First-principles data

At the WC level, Zr2B (R3m) shows a density of electronic states g(E) within roughly 0.2 eV on either side of the Fermi level of 0.808 states/eV per atom.

According to HISS, TiCd2 (P4/nmm) (on the lattice of TiAg2) has a density of electronic states g(E) within roughly 0.2 eV on either side of the Fermi level of 0.468 states/eV per atom.

According to OFR2, VNi (P2₁/m, No. 11) (uniaxially strained by +1.6% along [010]) has a density of electronic states g(E) within roughly 0.2 eV on either side of the Fermi level of 1.222 states/eV per atom, a mean carrier speed at the Fermi energy of 2.486 10⁵ m/s, an E_strained − E_unstrained of 2.701 meV/atom and a σ (uniaxial, tension positive) of 4.986 GPa.

At the r2SCAN level, KCoTe₂ (R3m, No. 160) (keeping the KCoSe₂ lattice) shows a density of electronic states g(E) within roughly 0.2 eV on either side of the Fermi level of 0.256 states/eV per atom and a mean carrier speed at the Fermi energy of 2.198 10⁵ m/s.

According to LDA, YAuCuSi2 (I-4m2) has a density of electronic states g(E) within roughly 0.2 eV on either side of the Fermi level of 0.205 states/eV per atom.

At the LDA level, ZrMoN (P4/nmm, No. 129) shows a density of electronic states g(E) within roughly 0.2 eV on either side of the Fermi level of 0.429 states/eV per atom.

At the HSE06 level, BiAlPAs (P4̄m2, No. 115) shows a density of electronic states g(E) within roughly 0.2 eV on either side of the Fermi level of 0.101 states/eV per atom.

At the HSE06 level, Nb₂B (R3m, No. 160) (keeping the Zr₂B lattice) shows a density of electronic states g(E) within roughly 0.2 eV on either side of the Fermi level of 0.649 states/eV per atom.

According to r2SCAN+rVV10, RhIr2 (I4/mmm) (on the lattice of RhCu2) has a density of electronic states g(E) within roughly 0.2 eV on either side of the Fermi level of 0.813 states/eV per atom and a mean carrier speed at the Fermi energy of 7.369 10⁵ m/s.

According to r2SCAN+SOC, MoRh₅ (P6̄2m, No. 189) (keeping the MoPd₅ lattice) has a density of electronic states g(E) within roughly 0.2 eV on either side of the Fermi level of 1.173 states/eV per atom.

According to LDA, HfTiSi (P4/nmm) has a density of electronic states g(E) within roughly 0.2 eV on either side of the Fermi level of 0.842 states/eV per atom.

According to r2SCAN, anti-CdI2-type dititanium oxide has a density of electronic states g(E) within roughly 0.2 eV on either side of the Fermi level of 0.323 states/eV per atom, a mean carrier speed at the Fermi energy of 4.231 10⁵ m/s, a Drude ħω_p (rms average over x, y and z) of 3.803 eV, a bare in-plane plasma frequency ωp,ab of 3.172 eV, a ħω_p,c of 4.822 eV and a direction-averaged resistivity scaling figure of merit (ρ0λ) of 16.22 10⁻¹⁶ Ω m².

At the HSE06 level, Hf3C2N (I4/mmm) shows a density of electronic states g(E) within roughly 0.2 eV on either side of the Fermi level of 0.158 states/eV per atom, a modulus of rigidity (Hill average) of 212.7 GPa, a Young's modulus E in the Hill approximation of 502.0 GPa, a c11 of 539.4 GPa, a c12 of 133.1 GPa and a c13 of 111.4 GPa.

At the PBEsol level, Y₄CS₃ (I4/mmm, No. 139) shows a density of electronic states g(E) within roughly 0.2 eV on either side of the Fermi level of 0.293 states/eV per atom, a modulus of rigidity (Hill average) of 70.18 GPa, a Young's modulus E in the Hill approximation of 172.3 GPa, a c11 of 263.6 GPa, a c12 of 30.00 GPa and a c13 of 31.22 GPa.

At the optB86b-vdW level, SbO₂At (Cmcm, No. 63) (remark: doubtful) shows a density of electronic states g(E) within roughly 0.2 eV on either side of the Fermi level of 0.365 states/eV per atom.

According to PBEsol, Mn2CuGe (P4/mmm) has a density of electronic states g(E) within roughly 0.2 eV on either side of the Fermi level of 0.477 states/eV per atom, a mean carrier speed at the Fermi energy of 3.488 10⁵ m/s, a spin polarisation in the vicinity of the Fermi level of -18.10 %, a modulus of rigidity (Hill average) of 84.59 GPa, a Young's modulus E in the Hill approximation of 217.9 GPa and a c11 of 243.2 GPa.